| compound | symmetry | system | functional | remark | result |
|---|---|---|---|---|---|
| amorphous indium gallium zinc oxide with an atomic ratio of In:Ga:Zn = 10:1:1 | - | In atom (bonded to 5 O; 2.79 Å from the defect) at an O vacancy holding one H (charge +1; as H on metal; the missing O was bonded to 3 In; nearest metals In at 1.9 Å, In at 2.2 Å, In at 2.8 Å, In at 3.3 Å and In at 3.6 Å) | r2SCAN | such values missed their lab check, which had only other elements; a learned potential made the glass | nuclear quadrupole interaction constant C_Q(¹¹⁵In) 313 MHz; quadrupole asymmetry parameter η 0.47 |
| Zn(C2H5)2(ads) on Cl-precovered Rh(111) with an Cl areal density of 6.0 × 10^14 cm⁻² | - | 1.01 nm² cell | RPBE//rev-vdW-DF2 | the same calculation in rev-vdW-DF2 missed its lab check on clean surfaces | adsorption energy, with more negative values meaning stronger binding 0.50 eV |
| Cu2O(100) with 5.6 bridging OH per nm² (a model of copper's native oxide) | - | reaction O-H* + HfCl4 → O-HfCl3* + HCl at a full inhibitor layer of butanethiol (bound by BuSH + OH* → C4H9S* + H2O; 5.6 per nm²), less one molecule per cell,, 1.43 nm² cell, gas at 10 Pa | transition-state theory on r²SCAN+rVV10 | not checked against measurements; with estimated vibrations | Arrhenius activation energy at 250 °C, relative to the adsorbed state 0.75 eV; log10 A (s⁻¹), reaction from the adsorbed state, 250 °C 12.2; log10 of the rate constant from the adsorbed state in s⁻¹ at 250 °C 4.9; log10 of the reverse rate constant in s⁻¹ at 250 °C 11.4; log10 of the fraction of impinging molecules that react at 250 °C -8.7 |
| Q³ α-cristobalite SiO2(101) surface (4.9 SiOH nm⁻²) | - | band of the torsion of OH bonded to Si (one mode per cell) at the reacting site before the step O-HfCl3* + NH3 → O-HfCl2(NH2)* + HCl (earlier: HfCl4 binds at O-H and loses Cl as HCl), 1.6 nm² cell | rev-vdW-DF2 | not checked against measurements | infrared intensity per cell for polarization perpendicular to the surface 2.9 km/mol |
| O-precovered Ru(0001) (0.25 ML, hcp sites, 2×2) | - | Br atom (in Br2Si; bonded to Si, and to Ru of the surface) of reacted SiBr4 (split into Br2Si (on O and Ru) and 2 × Br (on Ru)), coverage 0.99 per nm² | r²SCAN on r²SCAN+rVV10 geometries | other products may be lower | atoms-in-molecules (AIM) charge on Br in the ground state -0.51 e; q_Bader(Br) with the core hole (hole charge included) 0.01 e; adsorbate's uptake of Bader electrons in response to core ionisation (overstates the charge transfer) 0.69 |
| β-Si3N4 | P63/m | B on Si's site next to P on Si's site, charge 0, C1 symmetry, local vibrational mode: the highest of 6, mostly of atoms other than the defect's P and B, in a phonon gap | r2SCAN | its lab check passed, but had no case like this | vibrational frequency in the harmonic approximation 832 cm^-1 |
| (3NH2 + NH3)/AlN(0001) with one adsorbate on each top-layer Al | - | surface N atom (bonded to 2 H and Al, and to Al of the adsorbate; accepting an H bond from N, donating 2 H bonds to N; 0.1 Å above the adsorbate-free surface's top heavy atom) beside intact adsorbed AlMe2Cl, coverage 1.00 per nm² | HSE06 ΔSCF on r²SCAN+rVV10 geometries | its lab check passed, but had no case like this; the slab has an unscreened polarization field; the slab's own field lowers the top's lines by roughly 0.55 eV against the substrate's | N 1s XPS peak position on a binding-energy scale zeroed at the adsorbate-free surface's vacuum level and calibrated with one measured line 402.08 eV; N 1s chemical shift referenced to the substrate's own N 1s line 1.32 eV |
| phosphorus substituted for silicon at the (112)[1-10] symmetrical tilt grain boundary in C11b-structured MoSi2 | - | substituting for Si 2.8 Å from the boundary plane, one solute atom per 0.82 nm² | r2SCAN | not checked against measurements | segregation energy relative to a substitutional site in bulk MoSi2 (negative = favorable segregation) -0.10 eV |
| V_O defect in the interface region of a-HfO2 on a-In3GaZn2O8 | - | 6.3 Å into the amorphous In3GaZn2O8 from interface 2, total charge +1, reaction: H in the O vacancy → the vacancy + H on a nearby anion | r2SCAN | one path at one site in one model; the products have a lower arrangement; only H's modes are counted; not checked against measurements | zero-point energy contribution to the forward reaction barrier for hydrogen (¹H) -0.050 eV; ZPE correction to the forward barrier (D) -0.036 eV; change in reverse barrier height due to zero-point energy, H case -0.182 eV; ΔZPE of the reverse barrier with deuterium -0.128 eV; zero-point vibrational energy (ZPVE) correction to the energy of reaction, with H 0.131 eV; ZPE correction to the reaction energy (D) 0.093 eV |
| Hf0.5Zr0.5O2 (Pca2₁) doped with Ti at 6.25% of the cation sublattice | - | (111) film at +3% biaxial strain, one quasi-random Hf15Zr15Ti2O64 cell, single domain, axis 1 the long one and 3 along the polarization as counted from fluorite | r²SCAN+rVV10 | not checked against measurements; linear only in small strains | elastic constant C11 29 GPa; elastic constant C22 233 GPa; elastic constant C33 300 GPa; elastic constant C23 20 GPa; elastic constant C13 -62 GPa; elastic constant C12 -80 GPa |
| the reaction Ti(N(CH3)2)3(Cp)* → Ti(CH3NCH2)(N(CH3)2)2(Cp)* + H* on Al-terminated Al3Ti(110) | - | - | harmonic transition-state theory on rev-vdW-DF2 | this method missed its lab check on barriers | log10 of the rate constant of the forward reaction in s⁻¹ at 200 °C 0.6; log10 of the rate constant of the forward reaction in s⁻¹ at 300 °C 2.6; log10 of the rate constant of the forward reaction in s⁻¹ at 400 °C 4.0; log10 of the reverse rate constant in s⁻¹ at 300 °C, per site at unit coverages 6.5; log10 of the reaction probability per gas-surface collision at 300 °C -8.7 |
| gas-phase negative ion formation via e⁻ + GeCl3 → GeCl2⁻ + Cl | - | - | PBE0-D3(BJ)//ωB97X-D3(BJ) | not checked against measurements | thermochemical reaction threshold ΔE(0 K) 0.55 eV |
| gaseous IrCl(CO)⁺ | - | doublet, cation of: carbonylchloroiridium | ωB97X-D3(BJ) | - | interatomic distance d(Ir-Cl) 2.125 Å; interatomic distance d(Ir-C) 1.839 Å; ∠C–Ir–Cl 95 ° |
| Ga-substituted wurtzite Al0.75Sc0.25N (8.33% cation-site substitution) | - | (0001) film at +3% biaxial strain, one quasi-random Al32Sc12Ga4N48 cell | r²SCAN+rVV10 | not checked against measurements | a lattice parameter 3.320 Å; lattice constant c 4.857 Å |
| gaseous CoEt(CO)3 | - | name: tricarbonyl(ethyl)cobalt | PBE0-D3(BJ)//ωB97X-D3(BJ) | not checked against measurements; the double hybrid and the other functionals disagree | vertical ionisation energy (VIE) 7.67 eV; IE_ad 7.05 eV; adiabatic electron affinity (anion optimises to a rearranged structure) 1.37 eV |
| amorphous indium gallium zinc oxide with an atomic ratio of In:Ga:Zn = 4:1:1 | - | H atom (neighbours Ga at 1.72 Å (which has 4 O), In at 2.13 Å (5 O); nearest O at 2.44 and 2.61 Å) at an O vacancy holding two H (charge 0; as two H on metals; the missing O was bonded to 2 In, 1 Ga and 1 Zn; nearest metals Ga at 2.0 Å, In at 2.4 Å, Zn at 2.4 Å, In at 2.5 Å and In at 3.2 Å) | LAK on r²SCAN geometries | such values missed their lab check, which had only other elements; a learned potential made the glass | C_Q(²H) 0.036 MHz; quadrupole asymmetry parameter η 0.77 |
| clean W(100) | - | one impact of a neutral 15 eV He atom, incident along the normal, on a line that passes 1.21 Å from W at the top and 1.58 Å from W at the top, slab at 0 K | PBEsol on r²SCAN geometries | not checked against measurements; one trajectory, not a mean; too near zero to tell its sign | net impact-induced energy change after slab relaxation, counting departed species at rest and taking the unimpacted slab plus free projectile as zero -0.01 eV |
| tetragonal (P42/nmc) ZrO2 with In on 12.5% of the cation sites and Ta on 12.5% of the cation sites | - | stress-free, one quasi-random Zr24In4Ta4O64 cell | HSE06 | the same calculation in r2SCAN+rVV10 missed its lab check; the tetragonal cell is distorted, and is tetragonal only on average | average clamped static dielectric constant 47.9; smallest eigenvalue of the static εr tensor at zero strain change 18.4; intermediate principal static κ at fixed strain 52.3; greatest principal value of the static relative permittivity tensor at zero strain change 72.9 |
| gas-phase reaction InMe2I → InMeI + Me | - | - | PBE0-D3(BJ) | - | length of the In-C bond to the dissociating ligand before dissociation 2.140 Å; total WMBO to the leaving ligand 0.86; k_rel (relaxed force constant) of the bond undergoing dissociation 196 N/m; atoms-in-molecules (AIM) charge on the leaving ligand in the reactant -0.33 e; non-ZPE-corrected dissociation energy to fragments in their unrelaxed geometries 294 kJ/mol |
| gaseous iodine pentafluoride (IF5) | - | F atom (bonded to I; F-I 1.83 Å), isolated molecule | HSE06 ΔSCF on r²SCAN+rVV10 geometries | - | binding energy Eb of the fluorine 1s level with respect to the vacuum level on a scale anchored to one measured peak 693.91 eV; F 1s XPS chemical shift referenced to the F atom bonded to H in the free HF molecule -0.40 eV |
| MoCp adsorbed on Mo(110) | - | - | rev-vdW-DF2 | this method missed its lab check | formation energy E_f with respect to solid molybdenum and gaseous CH4 and H2 4.66 eV |
| fluorine interstitial defect in a-In-Ga-O, In/Ga = 1/5 | - | at a site where it rests at charge -1 as a fluoride ion, with F bonded to Ga at 1.98 Å, In at 2.23 Å, Fermi level at the conduction band minimum, against ½F2 | HSE06 | a learned potential made the glass; not checked against measurements; one site in one model | E_form, charge state -1 -3.04 eV |
| OSG (SiCOH) with one methyl group per Si atom (modeled as Si22C22O33H66) | - | reaction Si-O + H2O → Si-OH + H-O of one molecule with one Si-O bond, at one 1.63 Å bond picked as typical, with the attacked Si bonded to 3 O and 1 C, and the leaving O to 2 Si at an angle of 148° to the bond | rev-vdW-DF2 on r²SCAN+rVV10 geometries | the same calculation in r2SCAN+rVV10 missed its lab check on reaction energies; the glass is a bond-switching model | reaction energy relative to the gas-phase molecule and the pristine glass (negative = exothermic) 0.13 eV |
| reaction Mo((CH3)3CN)2(N(CH3)2)* → Mo((CH3)3CN)(N(CH3)2)* + (CH3)3CN* on Mo/N-terminated β-Mo2N(001) | - | - | rev-vdW-DF2 | this method missed its lab check; the program warned about an electronic state; the barrier may be too low, as DFT didn't follow the whole path | intrinsic activation energy of the surface step, from the adsorbed reactant 1.08 eV |
| wurtzite GaN | P63mc | Ir on Ga's site, net spin 1 μB at charge +1 and 2 μB at charge 0 | HSE06 + one-dimensional multiphonon theory | from an extrapolated curve; other routes probably dominate; such values missed their lab check badly, and real capture can be far faster | σn(T = 300 K) for direct multiphonon capture of an electron at a defect of charge +1 1e-15 cm²; σn(T = 150 K) for direct multiphonon capture of an electron at a defect of charge +1 9.3e-16 cm²; σn(T = 450 K) for direct multiphonon capture of an electron at a defect of charge +1 1.5e-15 cm²; nonradiative electron capture coefficient at room temperature, direct multiphonon emission, for a center initially in charge state +1 2.7e-08 cm³/s; Ea of the electron capture cross section around 300 K, defect initially in charge state +1 0.02 eV; direct multiphonon hole capture cross-section at room temperature, charge state 0 5e-21 cm² |
| monoclinic β polymorph of Ga2O3 (C2/m) with O-site H doping (site fraction 2.78%, dopant density 1.6×10²¹/cm³) | - | periodic array of neutral dopants, site beside 3 Ga (1 of them tetrahedral), at the undoped r2SCAN lattice, site symmetry m, no spin-orbit coupling | LAK on r²SCAN geometries | not checked against measurements; another form is close in energy, and other methods may prefer it | EF relative to the CB edge (undoped host, equal number of excess electrons, jellium countercharge) 1.343 eV |
| initially bare Pt(110), after adsorbing 4.6 Cl per nm² | - | removal of one surface atom as PtCl2(g), 0.87 nm² cell | RPBE//r²SCAN+rVV10 | not checked against measurements; an upper bound; its electronic state is in doubt; r2SCAN+rVV10's magnetism here may be an artefact | energy cost of removal at the easiest site found, with any ligands abstracted from the surface 3.30 eV |
| reaction 2/3 AlH3(N(CH3)3)(g) + 1/2 [NiCl2]2(g) → Ni(s) + 2/3 AlCl3(g) + 2/3 N(CH3)3(g) + H2(g) | - | - | ωB97M(2) with measured sublimation enthalpies | the same calculation in ωB97M-V missed its lab check | reaction enthalpy ΔH at T = 298 K -2.33 eV |
| gas-phase ligand exchange via proton transfer TiBr4 + HN(CH3)2 → Ti(N(CH3)2)Br3 + HBr | - | - | ωB97X-D3(BJ) | - | change in entropy from reactants to products at 298 K and 1 bar -0.6 J/(mol K); ZPE contribution to the enthalpy of reaction -13.8 kJ/mol |
| Zn-Mo co-doped wurtzite GaN with 12.5% Zn and 4.17% Mo on the cation sites | - | stress-free, one quasi-random Ga40Zn6Mo2N48 cell, lowest unconstrained path found for polarization reversal in 48 formula units | LDA | not checked against measurements | energy barrier for polarization reversal 101.9 meV per formula unit |
| polar Pca2₁ phase of Hf0.5Zr0.5O2 with 12.5 cat.% Gd and compensating vacancies on 3.12% of O sites | - | (001) film at -2% biaxial strain, one quasi-random Hf14Zr14Gd4O62 cell, single domain, axis 1 the long one and 3 along the polarization as counted from fluorite | LDA | not checked against measurements | piezoelectric modulus d33,f of a laterally clamped film along the surface normal -1.02 pm/V |
| CH3N_ad → CH2N_ad + H_ad on TiSi2(021) (C49 phase, Si termination, axes b > c > a) | - | - | rev-vdW-DF2 | - | r(C···H) of the scissile bond in the transition structure 1.67 Å; transition-state imaginary-mode wavenumber with immobile slab atoms, sign dropped 664 cm^-1; net adsorbate charge at the transition state from Bader analysis -1.51 e; zero-point vibrational energy correction to the forward reaction barrier -0.16 eV |